Computed values

DD-r2SCAN run on zinc-blende SiC, v_C, spin-polarized, total moment 0 μB at charge state +2 and 1 μB at charge state +1 finished: (+2/+1) defect level above the top of the valence band = 1.85 eV, (+2/+1) defect level below the bottom of the conduction band = 0.75 eV
hybrid DFT (HSE06) run on HfZrO4 [P-1], Cd on Hf's site, an ordered alloy (remark: the host's gap may be too narrow) finished: (0/-2) defect level above the top of the valence band = 1.33 eV, (0/-2) defect level below the bottom of the conduction band = 4.12 eV
DFT (r2SCAN) run on monoclinic ZrO₂, (Cl_O–Ge_Zr) defect complex, most stable geometry for each charge state (remark: not checked against measurements) finished: (+1/-1) defect level above the top of the valence band = 3.09 eV, pressure coefficient of the (+1/-1) charge transition level with respect to the valence band edge = 9 meV/GPa, pressure coefficient of the energy separation from the (+1/-1) level up to the CBM = -8 meV/GPa
DFT (r2SCAN) run on sapphire (Al₂O₃), (C_O–Y_Al) defect complex, most stable geometry for each charge state (remark: not checked against measurements) finished: (0/-1) defect level above the top of the valence band = 3.19 eV, pressure coefficient of the (0/-1) charge transition level with respect to the valence band edge = 12 meV/GPa, pressure coefficient of the energy separation from the (0/-1) level up to the CBM = 37 meV/GPa